According to r²SCAN+rVV10, one NH3 molecule in boron-doped amorphous silica (4 B per 15 Si, Si30B8O72 supercell) (at one cell's bottleneck, in a ring of 7 Si, 1 B and 8 O atoms, centred 2.19 Å from the nearest atom of the undisturbed glass, closest contact H to O 2.04 Å) (remark: not checked against measurements; the glass is a bond-switching model; a lower path may be missing) has an activation energy of permeability (peak of the lowest-barrier path across the glass, gas-phase reference) of 0.83 eV, a migration barrier from the lowest-energy site to the highest saddle point on the most favorable path through the glass of 1.89 eV and a permeation-barrier zero-point correction ΔE_ZPE of 0.14 eV. According to optB88-vdW//rev-vdW-DF2, the surface reaction SiH4_ads → SiH3_ads + H_ads on Ti5Si3(0001), Si/Ti termination (remark: not checked against measurements; the program warned about an electronic state) has a reaction energy with each species adsorbed separately of -1.04 eV. At the RPBE//rev-vdW-DF2 level, the reaction Ru(CH2CHCH2)2(cod)* → Ru(CH2CHCH2)(CH2CHCH)(cod)* + H* on Ru(0001) precovered with 7.5 O per nm² (1.59 nm² cell, cod: 1,5-cyclooctadiene) (remark: the reactant is unbound in this method, so this means little) shows a forward barrier Ea,fwd, referenced to the adsorbed reactant of 0.78 eV. According to HSE06-D3(BJ)//r²SCAN+rVV10, the reaction O-H* + InCp → O-In* + CpH (first ligand exchange) on a-InGaZnO4 (6.9 OH/nm²) (lateral cell size 1.16 nm²) (remark: r2SCAN+rVV10 missed its lab check on barriers; a higher saddle may lie on the way; one patch of a glass that a learned potential made) has a ΔE‡ relative to the adsorbed reactants of 0.76 eV, an E(TS) − E(separated reactants) of -0.16 eV, a reverse barrier from the adsorbed products of 0.64 eV and a largest energy rise from any state to any later state along the reaction coordinate, including product desorption of 0.76 eV. According to HSE06 on r²SCAN+rVV10 geometries, rock salt-type AlN:Li,Hf (8.33% Li, 16.7% Hf, relative to all cations) (cell and ions relaxed to zero stress, single Al36Hf8Li4N48 SQS cell) (remark: this method missed its lab check) has a computed energy band gap (counting any defect levels) of 2.71 eV. According to HISS + transition-state theory with a kT/h prefactor, a threefold-coordinated Ga atom with one dangling bond and three N neighbours, near the interface between Si3N4 and the polar faces of Al0.25Ga0.75N (0.6 Å into the Al0.25Ga0.75N from interface 1, the metal face, (0001), of Al0.25Ga0.75N against Si3N4, total charge 0, reaction: Ga-H → bare Ga + H on a nearby anion) (remark: one path at one site in one model; a route with other bond changes is lower; the products have a lower arrangement; not checked against measurements) has a log10 of the ZPE-corrected reverse rate constant in s⁻¹ at 125 °C of 2.7 and a log10 of the ZPE-corrected reverse rate constant in s⁻¹ at 400 °C of 7.1. At the RPBE//r²SCAN+rVV10 level, the reaction BCl3 → BCl2* + Cl* (dissociative adsorption) on monoclinic HfO2(-111), bare (lateral cell size 1.31 nm²) (remark: r2SCAN+rVV10 missed its lab check on barriers) shows a ΔE‡ relative to the adsorbed reactants of 0.10 eV, an E(TS) − E(separated reactants) of -1.26 eV and a reverse barrier height of 0.19 eV. According to r2SCAN, fluorine interstitial migration in tungsten disilicide (space group I4/mmm) (F surrounded by 2 Si and 2 W at the rate-determining saddle point for three-dimensional diffusion) (remark: rough, from a coarse k-mesh) has a V_rel of 15.5 Å3. At the transition-state theory on RPBE//r²SCAN+rVV10 level, the reaction O-Si(OEt)3* → O-SiH(OEt)2* + MeCH=O (β-hydride elimination; following O-H* + Si(OEt)4 → O-Si(OEt)3* + EtOH; the grafted Si is bonded to one O of the surface) on α-cristobalite SiO2(101) with 4.9 single silanols per nm² (1.63 nm² cell) (remark: not checked against measurements) shows a log₁₀ of the first-order rate constant for barrier crossing at 100 °C, in s⁻¹ of -25.7, a log₁₀ of the first-order rate constant for barrier crossing at 200 °C, in s⁻¹ of -17.5, a log₁₀ of the first-order rate constant for barrier crossing at 300 °C, in s⁻¹ of -12.2 and a log₁₀ of the first-order rate constant for barrier crossing at 400 °C, in s⁻¹ of -8.4. At the LAK on r²SCAN geometries level, a Ga atom (with a share of the trapped electrons; neighbours O at 1.88, 1.91 and 2.06 Å; nearest metal In at 2.65 Å; 1.59 Å from the defect) at an O vacancy with one H 2.9 Å away (charge -1; as H on metal; the missing O was bonded to 2 In, 1 Ga and 1 Zn; the metals nearest to the vacant site are Ga at 1.6 Å, In at 1.9 Å, Zn at 2.3 Å, In at 2.3 Å and Zn at 3.0 Å) in a-In–Ga–Zn–O with cation ratio In:Ga:Zn = 2:1:1 (remark: such values missed their lab check; a learned potential made the glass; it may ionize in a larger cell; metals trap two of the electrons, and in HSE06 such forms are almost never as stable as charge +1; the sign means little, as η is near 1) shows a ⁷¹Ga quadrupolar coupling constant C_Q of -17.4 MHz and a quadrupole asymmetry parameter η of 0.97. At the r2SCAN level, a Ga atom (bonded to 4 O; 2.83 Å from the defect) at interstitial H (charge -1; as a hydroxyl; nearest metals Ga at 2.4 Å, In at 2.7 Å, In at 2.8 Å, Ga at 2.8 Å and In at 3.0 Å) in amorphous In-Ga-O with In:Ga = 2:1 (remark: such values missed their lab check; a learned potential made the glass; it may ionize in a larger cell; metals trap two of the electrons, and in HSE06 such forms are almost never as stable as charge +1) shows a ⁷¹Ga quadrupolar coupling constant C_Q of 28.9 MHz and a quadrupole asymmetry parameter η of 0.55. According to r²SCAN+rVV10//rev-vdW-DF2, OH* → H* + O* on Hf/N-terminated HfN(100) (remark: not checked against measurements) has a reaction energy with each species adsorbed separately of -0.02 eV. According to r²SCAN+rVV10, the band of the antisymmetric Mo-O stretch of O bonded to Mo and Ti (one mode per cell) at the reacting site after the step MoO2Cl* → MoO2* + Cl* (earlier: MoO2Cl2 dissociates at its bond to Cl) on bare (101) facet of anatase-phase TiO2 (A_cell = 1.2 nm²) (remark: the product may have lower forms) has an average bond length for the stretching mode of 1.800 Å and a Cartesian spring constant between the bonded atoms along the internuclear axis of 27.6 eV/Å². According to rev-vdW-DF2, 6-atom Nb cluster on the clean buckled-dimer Si(100)-p(2×2) surface (prior to any reaction with the substrate) (remark: the same calculation in r2SCAN+rVV10 missed its lab check; an atom lies within the surface; rests on an intact structure that is metastable against reacting with the surface; the flat form isn't level) has an energy of the heaped or upright form relative to the flat-lying form of 0.24 eV. According to r²SCAN ΔSCF on r²SCAN+rVV10 geometries, a C atom (bonded to 3 H and N; one of 8 alike) of intact adsorbed Hf(NMe2)4 on Al(111) (clean surface) (adsorbate coverage of 0.91 per nm²) (remark: not checked against measurements) has an initial-state part of the C 1s shift (relative to C bonded to 3 H and N in gaseous Hf(NMe2)4, a mean over 8 such atoms, after adding the adsorbate-free surface's work function) of 1.04 eV. According to r2SCAN, a Zn atom (bonded to 5 O; 3.04 Å from the defect) at interstitial H (charge -1; as a hydroxyl; nearest metals Zn at 2.5 Å, Ga at 2.5 Å, Zn at 2.6 Å, Zn at 2.7 Å and Zn at 3.0 Å) in amorphous Ga-Zn-O with Ga:Zn = 1:2 (remark: such values missed their lab check; a learned potential made the glass; metals trap two of the electrons, and in HSE06 such forms are almost never as stable as charge +1; includes a lasting rearrangement of the glass) has a ⁶⁷Zn NMR quadrupolar coupling parameter C_Q of 21.2 MHz and a quadrupole asymmetry parameter η of 0.12.